First-principles data

Within r2SCAN, orthorhombic TiMgSb2O8 (Immm) is found to have an ε_elec from r2SCAN of 4.43.

Within r2SCAN, orthorhombic MgP2 (Pna21) is found to have an ε_elec from r2SCAN of 6.81.

Within r2SCAN, trigonal Be2CsI5 (P31m) is found to have an ε_elec from r2SCAN of 3.48.

Within r2SCAN, monoclinic PdNiCs4SbP3 (P21/m) is found to have an ε_elec from r2SCAN of 7.13.

CuAu-ordered CuAlSe2 (P-4m2) was studied in r2SCAN, where its ε_elec from r2SCAN equals 6.90. In the lab, CuAlSe2 (I-42d) shows an electronic permittivity of 6.3 (298 K, from refractive index squared).

TlInGaI3 (P21/m) was studied in r2SCAN, where its ε_elec from r2SCAN equals 7.83.

trigonal Y2Sr9O12 (P-3m1) was studied in r2SCAN, where its ε_elec from r2SCAN equals 3.63.

Bi4Au2O9 (P-421c) was studied in r2SCAN, where its ε_elec from r2SCAN equals 6.46.

Within r2SCAN, hexagonal SrAs (P-62m) is found to have an ε_elec from r2SCAN of 7.34.

monoclinic NbAlO4 (C2/m) was studied in r2SCAN, where its ε_elec from r2SCAN equals 3.90.

monoclinic ScY3Si4O14 (P2) was studied in r2SCAN, where its ε_elec from r2SCAN equals 3.13.

Within r2SCAN, orthorhombic SnHfO4 (Pmmm) is found to have an ε_elec from r2SCAN of 4.22.